SrVF<sub>6</sub> in R-3m, #166, without spin polarization by PBEsol -> volume 12.6 Å3/atom
Hf<sub>3</sub>Zr<sub>2</sub>N<sub>5</sub> in C2/m, #12 by PBEsol -> volume 11.5 Å3/atom
CoPd<sub>4</sub>Ni<sub>2</sub>Ag in P4mm, #99, in the CoPd<sub>4</sub>Ni<sub>2</sub>Cu lattice by PBEsol -> N(E) within ~0.2 eV of E<sub>F</sub> 1.146 states/eV per atom, spin polarization P close to the Fermi level -66.89 %, maximum spin magnetic moment on a single atom 1.959 Bohr magnetons
TiSeO in P3<sub>1</sub>, #144 by HSE06 (remark: doubtful) -> hole effective mass (harmonic mean over directions) 1.435 m0